First-principles data

When an O atom (bonded to 2 In and 1 Ga; 3.70 Å from the defect) at interstitial H (charge -1; as H on metal; nearest metals Zn at 1.6 Å, Ga at 1.8 Å, Ga at 2.6 Å, Ga at 3.2 Å and In at 3.2 Å) in amorphous In-Ga-Zn-O (In:Ga:Zn = 1:2:1) is calculated with DFT (r2SCAN) (remark: such values missed their lab check; a learned potential made the glass; usually not the lowest form at this charge; includes a lasting rearrangement of the glass), the C_Q(¹⁷O) is 5.14 MHz and the η_Q is 0.55.
When an O atom (bonded to 2 In and 1 Ga; to 2 In and 2 Ga without the defect; 2.90 Å from the defect) at an O vacancy holding one H (charge +1; as H on metal; the missing O was bonded to 1 In, 2 Ga and 1 Zn; nearest metals Ga at 1.9 Å, In at 2.4 Å, Zn at 2.5 Å, Ga at 2.6 Å and Ga at 3.5 Å) in amorphous In-Ga-Zn-O (In:Ga:Zn = 3:2:1) is calculated with DFT (r2SCAN) (remark: such values missed their lab check; a learned potential made the glass), the C_Q(¹⁷O) is 1.88 MHz and the η_Q is 0.41.
We ran DFT (r2SCAN) on an O atom (bonded to 3 In and 1 Zn at 1.89 to 2.27 Å) in amorphous InZnO_x (In/Zn = 2/1) (defect-free, quenched sample 7) (remark: such values missed their lab check; a learned potential made the glass) and found that its C_Q(¹⁷O) is -2.20 MHz and its η_Q is 0.61.
When an O atom (bonded to 3 Ga; 2.92 Å from the defect) at an O vacancy holding two H (charge 0; as two H on metals; the missing O was bonded to 1 In, 1 Ga and 1 Zn; nearest metals Ga at 1.7 Å, Zn at 2.1 Å, In at 2.3 Å, Ga at 3.3 Å and Ga at 3.7 Å) in amorphous In-Ga-Zn oxide (In:Ga:Zn = 1:4:1) is calculated with DFT (r2SCAN) (remark: such values missed their lab check; a learned potential made the glass), the C_Q(¹⁷O) is 5.77 MHz and the η_Q is 0.09.
When an O atom (bonded to 3 In and 1 Zn; 3.49 Å from the defect) at an O vacancy holding one H (charge -1; as H on metal; the missing O was bonded to 1 In and 2 Ga; nearest metals Ga at 1.7 Å, Ga at 1.8 Å, In at 2.4 Å, Zn at 2.8 Å and Zn at 3.2 Å) in amorphous-phase InGaZnO₄ is calculated with LAK on r²SCAN geometries (remark: such values missed their lab check; a learned potential made the glass; metals trap two of the electrons, and in HSE06 such forms are almost never as stable as charge +1), the C_Q(¹⁷O) is -2.08 MHz.
We ran DFT (r2SCAN) on an O atom (bonded to 1 Ga and 2 Zn; 1.67 Å from the defect) at interstitial H (charge -1; as a hydroxyl; nearest metals Zn at 2.3 Å, Zn at 2.4 Å, In at 2.5 Å, Zn at 2.7 Å and Ga at 2.8 Å) in amorphous In-Ga-Zn oxide (In:Ga:Zn = 5:1:3) (remark: such values missed their lab check; a learned potential made the glass; the structure isn't a minimum in HSE06; it may ionize in a larger cell; metals trap two of the electrons, and in HSE06 such forms are almost never as stable as charge +1; includes a lasting rearrangement of the glass) and found that its C_Q(¹⁷O) is 3.68 MHz and its η_Q is 0.45.
We ran DFT (r2SCAN) on an O atom (bonded to 2 Ga and 1 Zn; 2.81 Å from the defect) at an O vacancy holding two H (charge 0; as two H on metals; the missing O was bonded to 2 Ga and 1 Zn; nearest metals Ga at 1.8 Å, Ga at 1.9 Å, Zn at 2.5 Å, Ga at 2.6 Å and Zn at 3.2 Å) in amorphous In-Ga-Zn oxide (In:Ga:Zn = 1:3:6) (remark: such values missed their lab check; a learned potential made the glass) and found that its C_Q(¹⁷O) is 4.98 MHz and its η_Q is 0.59.
When an O atom (bonded to 2 In and 2 Ga at 1.93 to 2.46 Å) in amorphous InGaO_x (In/Ga = 2/1) (defect-free, quenched sample 6) is calculated with HSE06 on r²SCAN geometries (remark: such values missed their lab check; a learned potential made the glass), the C_Q(¹⁷O) is -4.50 MHz.
We ran DFT (r2SCAN) on an O atom (bonded to 2 In, 1 Ga and 1 Zn; 3.54 Å from the defect) at interstitial H (charge -1; as H on metal; nearest metals Zn at 1.7 Å, In at 1.9 Å, Zn at 2.9 Å, Zn at 3.4 Å and Ga at 3.5 Å) in amorphous In-Ga-Zn-O (In:Ga:Zn = 2:1:3) (remark: such values missed their lab check; a learned potential made the glass; usually not the lowest form at this charge; includes a lasting rearrangement of the glass) and found that its C_Q(¹⁷O) is -1.58 MHz and its η_Q is 0.24.
We ran DFT (r2SCAN) on an O atom (bonded to 1 In and 2 Ga; 3.78 Å from the defect) at interstitial H (charge +1; as a hydroxyl; nearest metals In at 2.5 Å, Ga at 2.5 Å, Ga at 2.7 Å, Ga at 3.1 Å and Ga at 3.1 Å) in amorphous InGaO_x (In/Ga = 1/1) (remark: such values missed their lab check; a learned potential made the glass; includes a lasting rearrangement of the glass) and found that its C_Q(¹⁷O) is 5.13 MHz and its η_Q is 0.24.
When an O atom (bonded to 3 In and 1 Ga at 1.89 to 2.40 Å) in amorphous In-Ga-Zn-O (In:Ga:Zn = 4:1:1) (defect-free, quenched sample 6) is calculated with DFT (r2SCAN) (remark: such values missed their lab check; a learned potential made the glass), the C_Q(¹⁷O) is -5.51 MHz and the η_Q is 0.58.
We ran HSE06 on r²SCAN geometries on an O atom (bonded to 1 Ga and 2 Zn; 2.66 Å from the defect) at an O vacancy holding one H (charge +1; as H on metal; the missing O was bonded to 2 Ga and 1 Zn; nearest metals Ga at 1.6 Å, Zn at 2.4 Å, Ga at 2.4 Å, Ga at 3.1 Å and Ga at 3.1 Å) in amorphous GaZnO_x (Ga/Zn = 2/1) (remark: such values missed their lab check; a learned potential made the glass) and found that its C_Q(¹⁷O) is 4.42 MHz.
We ran DFT (r2SCAN) on an O atom (bonded to 1 In and 3 Zn at 1.96 to 2.11 Å) in amorphous In-Ga-Zn-O (In:Ga:Zn = 1:1:4) (defect-free, quenched sample 6) (remark: such values missed their lab check; a learned potential made the glass) and found that its C_Q(¹⁷O) is 3.16 MHz and its η_Q is 0.62.
We ran DFT (r2SCAN) on an O atom (bonded to 1 In and 3 Zn; 3.12 Å from the defect) at an O vacancy holding two H (charge 0; as two H on metals; the missing O was bonded to 2 In and 2 Zn; nearest metals Zn at 1.9 Å, In at 2.4 Å, Zn at 2.6 Å, In at 2.8 Å and Zn at 3.0 Å) in amorphous InZnO_x (In/Zn = 1/2) (remark: such values missed their lab check; a learned potential made the glass) and found that its C_Q(¹⁷O) is -3.09 MHz and its η_Q is 0.85.
When an O atom (bonded to 1 Ga and 2 Zn at 1.82 to 1.99 Å) (the lower in coupling of 2 such) in amorphous In-Ga-Zn oxide (In:Ga:Zn = 1:3:2) (defect-free, quenched sample 6) is calculated with DFT (r2SCAN) (remark: such values missed their lab check; a learned potential made the glass), the C_Q(¹⁷O) is 4.15 MHz and the η_Q is 0.83.
We ran HSE06 on r²SCAN geometries on an O atom (bonded to 2 Ga and 1 Zn at 1.84 to 1.96 Å) in amorphous GaZnO_x (Ga/Zn = 1/1) (defect-free, quenched sample 5) (remark: such values missed their lab check; a learned potential made the glass) and found that its C_Q(¹⁷O) is 4.51 MHz.
We ran DFT (r2SCAN) on an O atom (bonded to 2 In and 1 Ga; 1.98 Å from the defect) at interstitial H (charge +1; as a hydroxyl; nearest metals In at 2.6 Å, Ga at 2.7 Å, In at 2.7 Å, In at 3.3 Å and In at 3.4 Å) in amorphous In-Ga-Zn-O (In:Ga:Zn = 10:1:1) (remark: such values missed their lab check; a learned potential made the glass; includes a lasting rearrangement of the glass) and found that its C_Q(¹⁷O) is 3.52 MHz and its η_Q is 0.59.
We ran HSE06 on r²SCAN geometries on an O atom (bonded to 3 Ga at 1.84 to 1.98 Å) in amorphous Ga-Zn oxide (Ga:Zn = 5:1) (defect-free, quenched sample 5) (remark: such values missed their lab check; a learned potential made the glass; the sign means little, as η is near 1) and found that its C_Q(¹⁷O) is 4.65 MHz.
We ran LAK on r²SCAN geometries on an O atom (bonded to 1 In and 2 Ga; 3.09 Å from the defect) at an O vacancy (charge +2; the missing O was bonded to 2 In and 1 Ga; nearest metals In at 1.6 Å, Ga at 2.6 Å, In at 2.6 Å, Ga at 3.1 Å and Ga at 3.6 Å) in amorphous InGaO_x (In/Ga = 1/2) (remark: such values missed their lab check; a learned potential made the glass; includes a lasting rearrangement of the glass) and found that its C_Q(¹⁷O) is 5.81 MHz.
We ran LAK on r²SCAN geometries on an O atom (bonded to 3 In and 1 Zn; 3.84 Å from the defect) at interstitial H (charge -1; as a hydroxyl; nearest metals In at 2.6 Å, In at 2.7 Å, In at 2.7 Å, In at 3.0 Å and In at 3.1 Å) in amorphous InZnO_x (In/Zn = 5/1) (remark: such values missed their lab check; a learned potential made the glass; it may ionize in a larger cell; metals trap two of the electrons, and in HSE06 such forms are almost never as stable as charge +1; includes a lasting rearrangement of the glass) and found that its C_Q(¹⁷O) is -2.32 MHz.
When an O atom (neighbours Ga at 1.93 Å (which has 4 O), Zn at 1.98 Å (4 O), In at 2.27 Å (5 O), In at 2.31 Å (6 O); 2.77 Å from the defect) at an O vacancy (charge +2; the missing O was bonded to 2 In, 1 Ga and 1 Zn; nearest metals In at 1.9 Å, Ga at 2.0 Å, In at 2.6 Å, In at 2.9 Å and Zn at 3.2 Å) in amorphous In-Ga-Zn-O (In:Ga:Zn = 3:1:2) is calculated with HSE06 on r²SCAN geometries (remark: such values missed their lab check; a learned potential made the glass; includes a lasting rearrangement of the glass), the C_Q(¹⁷O) is 3.22 MHz and the η_Q is 0.19.
When an O atom (bonded to 4 Zn; 2.72 Å from the defect) at interstitial H (charge -1; as H on metal; nearest metals Zn at 1.6 Å, Zn at 1.6 Å, Zn at 2.8 Å, Zn at 2.9 Å and Zn at 3.2 Å) in amorphous GaZnO_x (Ga/Zn = 1/5) is calculated with DFT (r2SCAN) (remark: such values missed their lab check; a learned potential made the glass; usually not the lowest form at this charge; includes a lasting rearrangement of the glass), the C_Q(¹⁷O) is -1.26 MHz and the η_Q is 0.44.
We ran DFT (r2SCAN) on an O atom (bonded to 1 In and 3 Zn at 1.93 to 2.20 Å) in amorphous In-Ga-Zn-O (In:Ga:Zn = 5:1:6) (defect-free, quenched sample 7) (remark: such values missed their lab check; a learned potential made the glass) and found that its C_Q(¹⁷O) is 2.33 MHz and its η_Q is 0.69.
We ran DFT (r2SCAN) on an O atom (bonded to 4 Zn; 2.47 Å from the defect) at an O vacancy (charge +2; the missing O was bonded to 1 Ga and 2 Zn; nearest metals Zn at 2.0 Å, Ga at 2.0 Å, Zn at 2.2 Å, Ga at 3.2 Å and Zn at 3.2 Å) in amorphous GaZnO_x (Ga/Zn = 1/2) (remark: such values missed their lab check; a learned potential made the glass; includes a lasting rearrangement of the glass) and found that its C_Q(¹⁷O) is 4.43 MHz and its η_Q is 0.17.